{"compound": "orthorhombic ScY₃Ge₂C", "space_group": "Immm, #71", "method": "DFT (r2SCAN)", "second-order elastic constant C11 [GPa]": 195, "second-order elastic constant C12 [GPa]": 26.5, "second-order elastic constant C13 [GPa]": 41.6, "second-order elastic constant C22 [GPa]": 200, "second-order elastic constant C23 [GPa]": 29.7, "second-order elastic constant C33 [GPa]": 181}
{"compound": "Ca4Pd3Cu", "space_group": "Pmm2", "method": "DFT (r2SCAN)", "second-order elastic constant C44 [GPa]": 30.5, "second-order elastic constant C55 [GPa]": 22.0, "second-order elastic constant C66 [GPa]": 30.7}
{"compound": "turquoise (CuAl₆(PO₄)₄(OH)₈·4H₂O)", "method": "DFT (r2SCAN)", "second-order elastic constant C24 [GPa]": 15.5, "second-order elastic constant C25 [GPa]": 9.6, "second-order elastic constant C26 [GPa]": 29.1, "second-order elastic constant C34 [GPa]": 28.5, "second-order elastic constant C35 [GPa]": -7.5, "second-order elastic constant C36 [GPa]": 10.1}
{"compound": "monoclinic WBaF₅", "space_group": "C2/c, #15", "method": "r2SCAN+U", "second-order elastic constant C44 [GPa]": 13.4, "second-order elastic constant C55 [GPa]": 39.5, "second-order elastic constant C66 [GPa]": 5.0, "second-order elastic constant C15 [GPa]": 44.2, "second-order elastic constant C25 [GPa]": -19.7, "second-order elastic constant C35 [GPa]": -22.6}
{"compound": "KVHBP2O9", "space_group": "P-1", "method": "r2SCAN+U", "second-order elastic constant C11 [GPa]": 144, "second-order elastic constant C12 [GPa]": 39.4, "second-order elastic constant C13 [GPa]": 46.8, "second-order elastic constant C22 [GPa]": 80.3, "second-order elastic constant C23 [GPa]": 56.9, "second-order elastic constant C33 [GPa]": 141}
{"compound": "MnSnS4", "space_group": "P2/m", "method": "r2SCAN+rVV10", "second-order elastic constant C44 [GPa]": 7.9, "second-order elastic constant C55 [GPa]": 10.2, "second-order elastic constant C66 [GPa]": 52.4, "second-order elastic constant C15 [GPa]": 4.2, "second-order elastic constant C25 [GPa]": -3.8, "second-order elastic constant C35 [GPa]": 0.6}
{"compound": "telluropalladinite (Pd₉Te₄)", "method": "DFT (r2SCAN)", "second-order elastic constant C11 [GPa]": 142, "second-order elastic constant C12 [GPa]": 80.2, "second-order elastic constant C13 [GPa]": 88.4, "second-order elastic constant C22 [GPa]": 159, "second-order elastic constant C23 [GPa]": 88.8, "second-order elastic constant C33 [GPa]": 168}
{"compound": "monoclinic AcLaK₂O₄", "space_group": "P2/m, #10", "method": "DFT (r2SCAN)", "second-order elastic constant C44 [GPa]": 23.7, "second-order elastic constant C55 [GPa]": 23.3, "second-order elastic constant C66 [GPa]": 50.3, "second-order elastic constant C15 [GPa]": 2.3, "second-order elastic constant C25 [GPa]": -1.9, "second-order elastic constant C35 [GPa]": 0.0}
{"compound": "C8H12CaN2O8", "space_group": "P21/c", "method": "r2SCAN+rVV10", "second-order elastic constant C11 [GPa]": 40.2, "second-order elastic constant C12 [GPa]": 27.7, "second-order elastic constant C13 [GPa]": 17.5, "second-order elastic constant C22 [GPa]": 41.7, "second-order elastic constant C23 [GPa]": 26.3, "second-order elastic constant C33 [GPa]": 84.2}
{"compound": "cubic GaRhMnTa", "space_group": "F-43m, #216", "method": "DFT (r2SCAN)", "second-order elastic constant C11 [GPa]": 379, "second-order elastic constant C12 [GPa]": 167, "second-order elastic constant C44 [GPa]": 133}
{"compound": "hexagonal SnZnSr", "space_group": "P6₃/mmc, #194", "method": "DFT (r2SCAN)", "second-order elastic constant C11 [GPa]": 115, "second-order elastic constant C12 [GPa]": 23.3, "second-order elastic constant C13 [GPa]": 20.4, "second-order elastic constant C33 [GPa]": 55.3, "second-order elastic constant C44 [GPa]": 29.3}
{"compound": "Tutton salt Cs₂Ni(SO₄)₂·6H₂O", "method": "r2SCAN+U", "second-order elastic constant C46 [GPa]": 0.1}
{"compound": "monoclinic La₄Sb₂AsP", "space_group": "P2/m, #10", "method": "r2SCAN+rVV10", "second-order elastic constant C46 [GPa]": 18.1}
{"compound": "monoclinic Sc₅O₂", "space_group": "C2/c, #15", "method": "DFT (r2SCAN)", "second-order elastic constant C11 [GPa]": 188, "second-order elastic constant C12 [GPa]": 63.7, "second-order elastic constant C13 [GPa]": 52.4, "second-order elastic constant C22 [GPa]": 176, "second-order elastic constant C23 [GPa]": 67.7, "second-order elastic constant C33 [GPa]": 188}
{"compound": "rhombohedral HfAg₂TeO₆", "space_group": "R3, #146", "method": "DFT (r2SCAN)", "remark": "elastically unstable", "second-order elastic constant C15 [GPa]": -0.2}
{"compound": "rhombohedral ZnCuIrLa", "space_group": "R3m, #160", "method": "DFT (r2SCAN)", "second-order elastic constant C11 [GPa]": 148, "second-order elastic constant C12 [GPa]": 71.5, "second-order elastic constant C13 [GPa]": 65.4, "second-order elastic constant C33 [GPa]": 125, "second-order elastic constant C44 [GPa]": 22.9, "second-order elastic constant C14 [GPa]": -1.6}
{"compound": "Fe10O11", "space_group": "P-1", "method": "r2SCAN+U", "second-order elastic constant C45 [GPa]": 4.1, "second-order elastic constant C46 [GPa]": 2.6, "second-order elastic constant C56 [GPa]": -6.0}
{"compound": "orthorhombic Ti₂CaO₅", "space_group": "Cmcm, #63", "method": "DFT (r2SCAN)", "remark": "elastically unstable", "second-order elastic constant C44 [GPa]": 43.3, "second-order elastic constant C55 [GPa]": 71.3, "second-order elastic constant C66 [GPa]": -16.5}
{"compound": "TiMoB4", "space_group": "Immm", "method": "DFT (r2SCAN)", "second-order elastic constant C11 [GPa]": 663, "second-order elastic constant C12 [GPa]": 103, "second-order elastic constant C13 [GPa]": 161, "second-order elastic constant C22 [GPa]": 662, "second-order elastic constant C23 [GPa]": 171, "second-order elastic constant C33 [GPa]": 453}
{"compound": "monoclinic Er₂Na₂B₂TeO₁₀", "space_group": "P2₁/c, #14", "method": "DFT (r2SCAN)", "second-order elastic constant C46 [GPa]": 3.1}
{"compound": "hexagonal AlInHf₄C₂", "space_group": "P-6m2, #187", "method": "DFT (r2SCAN)", "second-order elastic constant C11 [GPa]": 302, "second-order elastic constant C12 [GPa]": 67.7, "second-order elastic constant C13 [GPa]": 67.7, "second-order elastic constant C33 [GPa]": 268, "second-order elastic constant C44 [GPa]": 99.4}
{"compound": "monoclinic Sc₅S₂", "space_group": "C2/c, #15", "method": "DFT (r2SCAN)", "second-order elastic constant C11 [GPa]": 115, "second-order elastic constant C12 [GPa]": 40.3, "second-order elastic constant C13 [GPa]": 54.0, "second-order elastic constant C22 [GPa]": 126, "second-order elastic constant C23 [GPa]": 57.8, "second-order elastic constant C33 [GPa]": 150}
{"compound": "hexagonal CuPrSi", "space_group": "P6₃/mmc, #194", "method": "DFT (r2SCAN)", "second-order elastic constant C11 [GPa]": 179, "second-order elastic constant C12 [GPa]": 47.5, "second-order elastic constant C13 [GPa]": 68.9, "second-order elastic constant C33 [GPa]": 114, "second-order elastic constant C44 [GPa]": 53.4}
{"compound": "orthorhombic AlAu₅Cu₂", "space_group": "Pbam, #55", "method": "DFT (r2SCAN)", "second-order elastic constant C11 [GPa]": 219, "second-order elastic constant C12 [GPa]": 105, "second-order elastic constant C13 [GPa]": 136, "second-order elastic constant C22 [GPa]": 203, "second-order elastic constant C23 [GPa]": 140, "second-order elastic constant C33 [GPa]": 184}
{"compound": "monoclinic Mn₃P₂O₈", "space_group": "P2₁/c, #14", "method": "r2SCAN+U", "second-order elastic constant C11 [GPa]": 143, "second-order elastic constant C12 [GPa]": 57.9, "second-order elastic constant C13 [GPa]": 73.4, "second-order elastic constant C22 [GPa]": 168, "second-order elastic constant C23 [GPa]": 65.3, "second-order elastic constant C33 [GPa]": 133}
{"compound": "trigonal Ta₂CoSr₃O₉", "space_group": "P-3m1, #164", "method": "r2SCAN+U", "second-order elastic constant C11 [GPa]": 264, "second-order elastic constant C12 [GPa]": 108, "second-order elastic constant C13 [GPa]": 103, "second-order elastic constant C33 [GPa]": 283, "second-order elastic constant C44 [GPa]": 72.2, "second-order elastic constant C14 [GPa]": 4.1}
{"compound": "orthorhombic Ir₃Nd₂Ge₅", "space_group": "Ibam, #72", "method": "DFT (r2SCAN)", "second-order elastic constant C44 [GPa]": 78.9, "second-order elastic constant C55 [GPa]": 52.1, "second-order elastic constant C66 [GPa]": 78.0}
{"compound": "orthorhombic Ir₅Sc₆", "space_group": "Immm, #71", "method": "DFT (r2SCAN)", "second-order elastic constant C44 [GPa]": 55.2, "second-order elastic constant C55 [GPa]": 67.1, "second-order elastic constant C66 [GPa]": 57.8}
{"compound": "cubic Ni₆Mo₆C", "space_group": "Fd-3m, #227", "method": "DFT (r2SCAN)", "second-order elastic constant C11 [GPa]": 473, "second-order elastic constant C12 [GPa]": 187, "second-order elastic constant C44 [GPa]": 123}
{"compound": "CuMoC2O4NH5", "space_group": "P-1", "method": "DFT (r2SCAN)", "second-order elastic constant C44 [GPa]": 11.1, "second-order elastic constant C55 [GPa]": 14.1, "second-order elastic constant C66 [GPa]": 17.2, "second-order elastic constant C14 [GPa]": -0.8, "second-order elastic constant C15 [GPa]": -2.0, "second-order elastic constant C16 [GPa]": -5.3}
{"compound": "rhombohedral TaCaN₂", "space_group": "R-3m, #166", "method": "DFT (r2SCAN)", "second-order elastic constant C11 [GPa]": 438, "second-order elastic constant C12 [GPa]": 100, "second-order elastic constant C13 [GPa]": 111, "second-order elastic constant C33 [GPa]": 411, "second-order elastic constant C44 [GPa]": 154, "second-order elastic constant C14 [GPa]": 23.5}
{"compound": "monoclinic IrGaSr₂O₆", "space_group": "P2₁/c, #14", "method": "DFT (r2SCAN)", "second-order elastic constant C46 [GPa]": -3.7}